Computed values

Task: estimate the transition-state theory on ωB97M-V//r2SCAN+rVV10 result for the reaction OH* + BuSH → SBu* + H2O (BuSH = butanethiol) on amorphous InGaZnO4 surface with an OH density of 6.9 nm⁻² (in-plane cell area 1.16 nm², pressure of the gas 10 Pa) (remark: r2SCAN+rVV10 missed its lab check on sticking probabilities; one patch of a glass that a learned potential made; the slab has a lower form).
Answer: Arrhenius activation energy referenced to the adsorbed state at 250 °C 0.35 eV, log k (base 10, k in s⁻¹) for the surface reaction from the adsorbed state at 250 °C 9.2, log10 of the rate constant of the reverse reaction in s⁻¹ at 250 °C 12.5 and log10 of the reaction probability per surface collision at 250 °C -0.8

Task: estimate the LC-ωPBE-D3(BJ)/SMD//B3LYP-D4 result for acid hydrolysis of the Si–N bond in the silicon nitride cluster model SiF3-NH2 by H3O⁺ in aqueous solution (associative alternative to the lowest reaction path identified, at 1 M etchant with 3 more explicit waters) (remark: this method missed its lab check; rough, as a constrained structure stands in for a saddle; a structure keeps a stray imaginary mode; probably too high, as the hydronium must stay beside the bond; ωB97M-V's Si-N barriers are far below those from measured etch rates).
Answer: activation free energy at 25 °C (largest rise from the reactants or any earlier minimum) 66.2 kJ mol⁻¹

Q: What does hybrid DFT (HSE06) give for Sr and Hf co-doped wurtzite GaN (25% and 25% of cation sites, respectively) (unstressed, disorder represented by a single Ga24Sr12Hf12N48 quasirandom cell) (remark: not checked against measurements)?
A: The ε_11^S (static, ⊥ c) is 11.91 and the ε_∥(0) for E ∥ c at fixed strain is 14.78.

Task: estimate the ωB97M-V//ωB97X-D3(BJ) result for gaseous FeOF (name: fluorooxoiron) (remark: not checked against measurements; a ground state's spin is unsure; spin-contaminated).
Answer: vertical ionization potential 11.13 eV

Task: estimate the DFT (PBEsol) result for w-AlN:In with In at 16.7% of cation sites (unstressed, disorder represented by a single Al40In8N48 quasirandom cell).
Answer: stiffened longitudinal acoustic velocity along c 9.32 km/s

Task: estimate the B2GP-PLYP-D3(BJ)//ωB97X-D3(BJ) result for dissociative ionization of gaseous YCl2(SH) to YCl2⁺ + SH + 2e⁻ by electron impact (remark: not checked against measurements).
Answer: 0 K thermochemical threshold energy 10.60 eV

Q: What does HISS + transition-state theory with r2SCAN prefactors give for interstitial H in amorphous Ga-Zn oxide (Ga:Zn = 1:1) (mean over samples) (remark: a learned potential made the glass; the activation energy is too high, to judge by measurements)?
A: The activation energy for defect diffusion (charge +1, 100–400 °C) is 1.34 eV.

Q: What does r2SCAN with HSE06 band edges give for a Zn interstitial in silicon (remark: a lower state may be missing; a further charge may be stable; a charge may not be stable)?
A: The most positive thermodynamically stable charge state is 2 e.

Task: estimate the DFT (r2SCAN) result for an N dangling bond (backed by two Ga and one Al) with added H near the interface of SiO2 on the polar faces of Al0.25Ga0.75N (1.1 Å into the Al0.25Ga0.75N from interface 2, the N face, (000-1), of Al0.25Ga0.75N against SiO2) (remark: one site in one model; this method missed its lab check).
Answer: d(N-H), q = 0 1.026 Å, harmonic N-H bond-stretching frequency, q = 0 3363 cm^-1, anharmonic ν(N-H), q = 0 3208 cm^-1, harmonic N–D stretching frequency, charge state 0 2457 cm^-1 and anharmonic N-D LVM wavenumber, q = 0 2374 cm^-1

Task: estimate the r2SCAN+rVV10//rev-vdW-DF2 result for Rh(acac)(cod) adsorbed on Rh(111) precovered with 5.7 NH per nm² (1.57 nm² cell, acac: acetylacetonate, cod: 1,5-cyclooctadiene) (remark: the same calculation in rev-vdW-DF2 missed its lab check on clean surfaces; the slab's lower magnetic state isn't used; it binds differently on the clean surface).
Answer: E_ads − E_ads(clean surface), positive if weaker 1.80 eV

Task: estimate the r2SCAN+rVV10 result for a vacuum-separated ZrO2 (101) slab containing 8 cation planes and constructed from the non-centrosymmetric orthorhombic structure (space group Pca2_1) (bulk P ∥ c, 1×2 cell, 3 × [OH⁻(ads) on the +P face, H⁺(ads) on the −P face] per 74 Å² cell) (remark: not checked against measurements; sensitive to the arrangement of H; the k-mesh can miss a band edge).
Answer: ionisation potential at the positive polar surface 6.25 eV, ionization potential (IP) of the negative polar face 5.33 eV, electron affinity (positive polarization face) 2.70 eV, depth of the conduction band minimum below the vacuum level of the negative polar face 1.78 eV and calculated band gap (counting any surface states) 3.5 eV

Q: What does optB88-vdW//rev-vdW-DF2 give for CH3 adsorbed on the Al/Sc termination of Al3Sc(111) (remark: the same calculation in rev-vdW-DF2 missed its lab check)?
A: The adsorption energy (negative values indicate binding) is -2.15 eV and the ΔE_f [CH4(g)/H2(g) reference] is 0.27 eV.